Computed values

Calculations on RbTlMg2F6 in P4/mmm, tetragonal with PET-MAD-S 1.6 (machine-learned potential) yield a bulk modulus B of 72 GPa.
With GGA-PBEsol, we obtain for perovskite-type YRh3B in Pm-3m, cubic a bulk modulus B of 203 GPa.